Computed values

Rh (Fm-3m, no. 225), freestanding 0.88 nm thick membrane with (111) surface orientation, made, 4-layer slab at 300 K, current in the [10-1] direction, from site projections within atomic spheres by r²SCAN (remark: its moments are unsure) -> relative contribution of atomic layer 1 from the top to the ballistic conductance 26.4 %, relative contribution of atomic layer 2 from the top to the ballistic conductance 23.6 %
MoSi2 (I4/mmm, no. 139), freestanding 2.96 nm thick membrane with (101) surface orientation, made, 30-atomic-layer slab, Si-terminated on both sides, unrelaxed spacing of 0.99 Å to the subsurface Mo layer, T = 300 K, transport along [010], projected onto atomic spheres by r²SCAN -> layer-resolved ballistic conductance fraction (layer 7 from the top, Si plane) 0.4 %, layer-resolved ballistic conductance fraction (layer 8 from the top, Mo plane) 3.9 %, layer-resolved ballistic conductance fraction (layer 9 from the top, Si plane) 0.3 %, layer-resolved ballistic conductance fraction (layer 10 from the top, Si plane) 0.2 %, layer-resolved ballistic conductance fraction (layer 11 from the top, Mo plane) 3.1 %, layer-resolved ballistic conductance fraction (layer 12 from the top, Si plane) 0.2 %
Ir (Fm-3m, no. 225), freestanding 3.11 nm thick membrane with (111) surface orientation, made, 14 atomic planes, ordered array of 7.8 O adatoms per nm² on the upper surface, at 300 K, current flow in the [10-1] direction, resolved by projecting onto atom-centered spheres by r²SCAN -> fraction of the ballistic conductance carried by the adsorbed O atoms 0.5 %, relative contribution of atomic layer 1 from the top to the ballistic conductance 6.6 %, relative contribution of atomic layer 2 from the top to the ballistic conductance 7.0 %, relative contribution of atomic layer 3 from the top to the ballistic conductance 6.4 %, relative contribution of atomic layer 4 from the top to the ballistic conductance 6.7 %, relative contribution of atomic layer 5 from the top to the ballistic conductance 7.1 %
NbP (I41md, no. 109), freestanding 0.66 nm thick membrane with (112) surface orientation, made, 6-atomic-layer film with inequivalent surfaces, Nb termination on top, at 300 K, current parallel to [1-10], atomic-sphere projection by r²SCAN (remark: magnetic here, unlike the bulk, perhaps spuriously; functionals differ widely on its moments) -> layer-resolved ballistic conductance fraction (layer 1 from the top, Nb plane) 41.9 %, layer-resolved ballistic conductance fraction (layer 2 from the top, P plane) 4.4 %, layer-resolved ballistic conductance fraction (layer 3 from the top, Nb plane) 18.4 %, layer-resolved ballistic conductance fraction (layer 4 from the top, P plane) 1.3 %, layer-resolved ballistic conductance fraction (layer 5 from the top, Nb plane) 31.7 %, layer-resolved ballistic conductance fraction (layer 6 from the top, P plane) 2.2 %
CoSi2 (Fm-3m, no. 225), freestanding 1.84 nm thick membrane with (111) surface orientation, made, 18 atomic planes, both surfaces ending in Si 0.77 Å above the adjacent Co plane as cut, ordered N overlayer adsorbed on the upper surface at 8.2 atoms nm⁻², current in the [10-1] direction at 300 K, from atomic-sphere projections by r²SCAN (remark: the adsorbed layer is unstable against desorbing as molecules) -> fraction of the ballistic conductance carried by the adsorbed N atoms 1.8 %, layer-resolved ballistic conductance fraction (layer 1 from the top, Si plane) 1.2 %, layer-resolved ballistic conductance fraction (layer 2 from the top, Co plane) 8.6 %, layer-resolved ballistic conductance fraction (layer 3 from the top, Si plane) 1.1 %, layer-resolved ballistic conductance fraction (layer 4 from the top, Si plane) 1.4 %, layer-resolved ballistic conductance fraction (layer 5 from the top, Co plane) 10.6 %
NbAs (I41md), free-standing 1.77 nm thick (001) film, 12 atomic layers, unlike faces with the top one Nb-terminated, with 8.3 H atoms/nm² adsorbed in an ordered layer on the top face, 300 K, current along the less conductive in-plane <100> axis, by projection on atomic spheres by r²SCAN (remark: magnetic here, unlike the bulk, perhaps spuriously; functionals differ widely on its moments) -> fraction of the ballistic conductance carried by the adsorbed H atoms 0.1 %, layer-resolved ballistic conductance fraction (layer 1 from the top, Nb plane) 22.9 %, layer-resolved ballistic conductance fraction (layer 2 from the top, As plane) 1.7 %, layer-resolved ballistic conductance fraction (layer 3 from the top, Nb plane) 11.7 %, layer-resolved ballistic conductance fraction (layer 4 from the top, As plane) 1.3 %, layer-resolved ballistic conductance fraction (layer 5 from the top, Nb plane) 8.6 %
Al (Fm-3m, no. 225), freestanding 1.84 nm thick membrane with (111) surface orientation, made, 8-layer slab at 300 K, current in the [10-1] direction, from site projections within atomic spheres by r²SCAN -> relative contribution of atomic layer 1 from the top to the ballistic conductance 14.2 %, relative contribution of atomic layer 2 from the top to the ballistic conductance 12.1 %, relative contribution of atomic layer 3 from the top to the ballistic conductance 12.0 %, relative contribution of atomic layer 4 from the top to the ballistic conductance 11.7 %
CuAl2 (I4/mcm), free-standing 1.7 nm thick (100) film, 17 atomic layers, both faces Al-terminated and cut 1.09 Å above the next Al layer, 300 K, current along [001], by projection on atomic spheres by r²SCAN -> layer-resolved ballistic conductance fraction (layer 1 from the top, Al plane) 3.9 %, layer-resolved ballistic conductance fraction (layer 2 from the top, Al plane) 4.4 %, layer-resolved ballistic conductance fraction (layer 3 from the top, Cu plane) 10.1 %, layer-resolved ballistic conductance fraction (layer 4 from the top, Al plane) 3.4 %, layer-resolved ballistic conductance fraction (layer 5 from the top, Al plane) 4.2 %, layer-resolved ballistic conductance fraction (layer 6 from the top, Cu plane) 10.1 %
RhAl (Pm-3m), free-standing 0.8 nm diameter [110] nanowire, 16 atoms per repeat, as Al8Rh8, 300 K, current along the wire, by projection on atomic spheres by r²SCAN (remark: very sensitive to the Fermi level) -> fraction of the ballistic conductance carried by undercoordinated atoms 99.0 %
Cu (Fm-3m, no. 225), freestanding 0.76 nm thick membrane with (110) surface orientation, made, 6 atomic planes, ordered array of 5.5 N adatoms per nm² on the upper surface, at 300 K, current flow in the [1-10] direction, resolved by projecting onto atom-centered spheres by r²SCAN (remark: the adsorbed layer is unstable against desorbing as molecules) -> relative contribution of atomic layer 6 from the top to the ballistic conductance 16.6 %
NTi (Fm-3m, no. 225), isolated [110] wire in vacuum, 0.98 nm in diameter,, 24 atoms per unit cell, composition Ti12N12, T = 300 K, transport along the wire axis, projected onto atomic spheres by r²SCAN (remark: a lower magnetic state may have been missed; magnetic here, unlike the bulk, perhaps spuriously; very sensitive to the Fermi level) -> fraction of the ballistic conductance carried by undercoordinated atoms 59.0 %
NiSi (Pnma), free-standing 0.56 nm thick (001) film, 8 atomic layers, both faces Si-terminated and cut 0.59 Å above the next Ni layer, 300 K, current along [010], by projection on atomic spheres by r²SCAN (remark: a slightly lower magnetic state may exist) -> layer-resolved ballistic conductance fraction (layer 1 from the top, Si plane) 8.7 %, layer-resolved ballistic conductance fraction (layer 2 from the top, Ni plane) 19.6 %, layer-resolved ballistic conductance fraction (layer 3 from the top, Ni plane) 18.1 %, layer-resolved ballistic conductance fraction (layer 4 from the top, Si plane) 3.6 %
Mo (Im-3m, no. 229), freestanding 1.1 nm thick membrane with (100) surface orientation, made, 7 atomic planes, ordered array of 10.1 Cl adatoms per nm² on the upper surface, at 300 K, current flow in the [001] direction, resolved by projecting onto atom-centered spheres by r²SCAN (remark: its moments are unsure; the adsorbed atoms are so close that they probably repel and overlap; a lower magnetic state may have been missed) -> relative contribution of atomic layer 6 from the top to the ballistic conductance 7.4 %, relative contribution of atomic layer 7 from the top to the ballistic conductance 31.8 %
VSi2 (P6222), free-standing 0.63 nm thick (0001) film, 3 atomic layers, 300 K, current along [11-20], by projection on atomic spheres by r²SCAN (remark: magnetic here, unlike the bulk, perhaps spuriously) -> ballistic conductance projected onto layer 1 from the top (V + Si), normalized to the total 37.5 %, ballistic conductance projected onto layer 2 from the top (V + Si), normalized to the total 28.4 %, ballistic conductance projected onto layer 3 from the top (V + Si), normalized to the total 34.0 %
NiAl (Pm-3m), free-standing 0.61 nm thick (110) film, 3 atomic layers, with 8.6 H atoms/nm² adsorbed in an ordered layer on the top face, 300 K, current along [001], by projection on atomic spheres by r²SCAN -> fraction of the ballistic conductance carried by the adsorbed H atoms 0.7 %, ballistic conductance projected onto layer 1 from the top (Al + Ni), normalized to the total 26.7 %, ballistic conductance projected onto layer 2 from the top (Al + Ni), normalized to the total 33.7 %, ballistic conductance projected onto layer 3 from the top (Al + Ni), normalized to the total 38.9 %
CoSi (P213, no. 198), isolated [111] wire in vacuum, 0.59 nm in diameter,, 20 atoms per unit cell, composition Co10Si10, T = 300 K, transport along the wire axis, projected onto atomic spheres by r²SCAN (remark: a lower magnetic state may have been missed; magnetic here, unlike the bulk, perhaps spuriously) -> fraction of the ballistic conductance carried by undercoordinated atoms 95.0 %
CW (P-6m2, no. 187), isolated [0001] wire in vacuum, 0.61 nm in diameter,, 8 atoms per unit cell, composition W4C4, T = 300 K, transport along the wire axis, projected onto atomic spheres by r²SCAN (remark: partly reconstructed from the ideal cut; magnetic here, unlike the bulk, perhaps spuriously; functionals differ widely on its moments) -> fraction of the ballistic conductance carried by undercoordinated atoms 75.0 %
Ru2Si (Pnma, no. 62), freestanding 0.99 nm thick membrane with (001) surface orientation, made, 16-atomic-layer slab, Si-terminated on both sides, unrelaxed spacing of 0.24 Å to the subsurface Ru layer, T = 300 K, transport along [010], projected onto atomic spheres by r²SCAN -> layer-resolved ballistic conductance fraction (layer 7 from the top, Si plane) 0.5 %, layer-resolved ballistic conductance fraction (layer 8 from the top, Ru plane) 9.9 %
RuAl (Pm-3m), free-standing 3.01 nm thick (111) film, 35 atomic layers, both faces Al-terminated, 300 K, current along [10-1], by projection on atomic spheres by r²SCAN -> layer-resolved ballistic conductance fraction (layer 25 from the top, Al plane) 0.2 %, layer-resolved ballistic conductance fraction (layer 26 from the top, Ru plane) 6.1 %, layer-resolved ballistic conductance fraction (layer 27 from the top, Al plane) 0.2 %, layer-resolved ballistic conductance fraction (layer 28 from the top, Ru plane) 5.6 %, layer-resolved ballistic conductance fraction (layer 29 from the top, Al plane) 0.1 %, layer-resolved ballistic conductance fraction (layer 30 from the top, Ru plane) 5.1 %
Ag (Fm-3m, no. 225), freestanding 1.23 nm thick membrane with (100) surface orientation, made, 6-layer slab at 300 K, current in the [011] direction, from site projections within atomic spheres by r²SCAN -> relative contribution of atomic layer 1 from the top to the ballistic conductance 15.6 %, relative contribution of atomic layer 2 from the top to the ballistic conductance 16.5 %, relative contribution of atomic layer 3 from the top to the ballistic conductance 17.9 %
W (Im-3m, no. 229), freestanding 3.02 nm thick membrane with (111) surface orientation, made, 33-layer slab at 300 K, current in the [10-1] direction, from site projections within atomic spheres by r²SCAN -> relative contribution of atomic layer 7 from the top to the ballistic conductance 2.4 %, relative contribution of atomic layer 8 from the top to the ballistic conductance 3.0 %, relative contribution of atomic layer 9 from the top to the ballistic conductance 2.7 %, relative contribution of atomic layer 10 from the top to the ballistic conductance 3.1 %, relative contribution of atomic layer 11 from the top to the ballistic conductance 2.5 %, relative contribution of atomic layer 12 from the top to the ballistic conductance 2.8 %
Os (P63/mmc), free-standing 1.65 nm diameter [10-10] nanowire, 72 atoms per repeat, 300 K, current along the wire, by projection on atomic spheres by r²SCAN (remark: the k-mesh may miscount a channel) -> fraction of the ballistic conductance carried by undercoordinated atoms 60.0 %
Ta (Im-3m, no. 229), freestanding 0.48 nm thick membrane with (111) surface orientation, made, 5-layer slab at 300 K, current in the [10-1] direction, from site projections within atomic spheres by r²SCAN (remark: magnetic here, unlike the bulk, perhaps spuriously; functionals differ widely on its moments) -> relative contribution of atomic layer 1 from the top to the ballistic conductance 22.0 %, relative contribution of atomic layer 2 from the top to the ballistic conductance 20.2 %, relative contribution of atomic layer 3 from the top to the ballistic conductance 15.5 %
RuSi (Pm-3m), free-standing 0.93 nm diameter [100] nanowire, 16 atoms per repeat, as Ru8Si8, 300 K, current along the wire, by projection on atomic spheres by r²SCAN (remark: magnetic here, unlike the bulk, perhaps spuriously; functionals differ widely on its moments; its moments gain little, and may vanish with more k-points) -> fraction of the ballistic conductance carried by undercoordinated atoms 79.0 %
Pt (Fm-3m, no. 225), freestanding 4.07 nm thick membrane with (111) surface orientation, made, 18-layer slab at 300 K, current in the [10-1] direction, from site projections within atomic spheres by GGA-PBEsol -> relative contribution of atomic layer 13 from the top to the ballistic conductance 5.5 %, relative contribution of atomic layer 14 from the top to the ballistic conductance 5.4 %, relative contribution of atomic layer 15 from the top to the ballistic conductance 5.5 %, relative contribution of atomic layer 16 from the top to the ballistic conductance 5.7 %, relative contribution of atomic layer 17 from the top to the ballistic conductance 6.0 %, relative contribution of atomic layer 18 from the top to the ballistic conductance 5.2 %
NTa (P-6m2, no. 187), freestanding 0.72 nm thick membrane with (0001) surface orientation, made, 5 atomic layers, Ta-terminated on both sides, ordered N adlayer of 6.7 atoms/nm² on the top surface, T = 300 K, transport along [11-20], projected onto atomic spheres by r²SCAN -> fraction of the ballistic conductance carried by the adsorbed N atoms 5.8 %, layer-resolved ballistic conductance fraction (layer 1 from the top, Ta plane) 26.4 %, layer-resolved ballistic conductance fraction (layer 2 from the top, N plane) 1.5 %, layer-resolved ballistic conductance fraction (layer 3 from the top, Ta plane) 7.4 %, layer-resolved ballistic conductance fraction (layer 4 from the top, N plane) 2.3 %, layer-resolved ballistic conductance fraction (layer 5 from the top, Ta plane) 56.6 %
SiTi (Pnma, no. 62), isolated [100] wire in vacuum, 0.76 nm in diameter,, 20 atoms per unit cell, composition Ti10Si10, T = 300 K, transport along the wire axis, projected onto atomic spheres by r²SCAN (remark: magnetic here, unlike the bulk, perhaps spuriously; functionals differ widely on its moments) -> fraction of the ballistic conductance carried by undercoordinated atoms 87.0 %
Si2W (I4/mmm, no. 139), freestanding 1.95 nm thick membrane with (001) surface orientation, made, 15-atomic-layer slab, Si-terminated on both sides, unrelaxed spacing of 1.29 Å to the subsurface W layer, T = 300 K, transport along [010], projected onto atomic spheres by r²SCAN -> layer-resolved ballistic conductance fraction (layer 7 from the top, Si plane) 0.6 %, layer-resolved ballistic conductance fraction (layer 8 from the top, W plane) 9.7 %
AlIr (Pm-3m, no. 221), freestanding 1.95 nm thick membrane with (100) surface orientation, made, thickness 13 atomic layers, two Al-terminated surfaces, T = 300 K, I ∥ [010], resolved by atomic-sphere weights by r²SCAN (remark: the relaxation wasn't fully converged; magnetic here, unlike the bulk, perhaps spuriously) -> layer-resolved ballistic conductance fraction (layer 1 from the top, Al plane) 5.3 %, layer-resolved ballistic conductance fraction (layer 2 from the top, Ir plane) 16.5 %, layer-resolved ballistic conductance fraction (layer 3 from the top, Al plane) 0.7 %, layer-resolved ballistic conductance fraction (layer 4 from the top, Ir plane) 13.0 %, layer-resolved ballistic conductance fraction (layer 5 from the top, Al plane) 0.6 %, layer-resolved ballistic conductance fraction (layer 6 from the top, Ir plane) 13.6 %
MoP (P-6m2, no. 187), freestanding 1.11 nm thick membrane with (0001) surface orientation, made, 7 atomic layers, Mo-terminated on both sides, ordered N adlayer of 5.5 atoms/nm² on the top surface, T = 300 K, transport along [11-20], projected onto atomic spheres by r²SCAN -> layer-resolved ballistic conductance fraction (layer 6 from the top, P plane) 1.0 %, layer-resolved ballistic conductance fraction (layer 7 from the top, Mo plane) 28.3 %